Calculated properties

Q: What does WC give for Pd substituting for Ag in Ba3SrAg (space group Pm-3m) (25% Pd)?
A: The density of states within about 0.4 eV of the Fermi level is 0.763 states/eV per atom.

Task: estimate the AM05 result for Rh1 Si2 Ti2 (space group P4/mbm).
Answer: density of states within about 0.4 eV of the Fermi level 0.573 states/eV per atom

Task: estimate the r2SCAN result for a Fe substitutional on Pt (13-fold site) in Al1 Mg5 Pt6 (space group Immm) (1-in-12 replacement).
Answer: density of states within about 0.4 eV of the Fermi level 0.255 states/eV per atom, spin polarisation near the Fermi level -11.29 %, net spin moment of the cell 2.5 μB and largest spin moment on one atom 2.910 μB

Task: estimate the r2SCAN result for Mo3 Nb1 Ta4 (space group Pmmm).
Answer: density of states within about 0.4 eV of the Fermi level 0.920 states/eV per atom

Task: estimate the r2SCAN result for a neutral interstitial H atom in Cu6 In1 Si1 (space group Pmm2) (cell size N_atoms = 32).
Answer: density of states within about 0.4 eV of the Fermi level 0.257 states/eV per atom

Q: What does r2SCAN+SOC give for a Ti substitutional on Zr in Au1 Ge2 Zr2 (space group P4/mbm) (1-in-12 replacement)?
A: The density of states within about 0.4 eV of the Fermi level is 0.415 states/eV per atom.

Q: What does r2SCAN give for a neutral Mg-on-Rh antisite (next to 2 In and 6 Mg) in Mg2Rh3In (space group Cmmm) (54-atom cell)?
A: The density of states within about 0.4 eV of the Fermi level is 0.374 states/eV per atom.

Task: estimate the PBEsol result for a neutral O interstitial in Y4ScP5 (space group I4/m) (30-atom cell).
Answer: density of states within about 0.4 eV of the Fermi level 0.138 states/eV per atom